First-principles data

With r2SCAN+rVV10, we obtain for a single W adatom on 1.5% biaxially tensile-strained Au(111) (remark: the adatom is metastable, as it's lower once it enters or rearranges the surface) an adatom–Au bond length (shortest) at the most stable site of 2.57 Å, a vertical adatom height in the most favourable adsorption site, referenced to the clean surface's outermost atom of 1.68 Å, a net Bader charge at the lowest-energy adsorption site of 0.78 e and an absolute Hirshfeld spin moment of the adatom at its most stable site of 3.21 Bohr magnetons.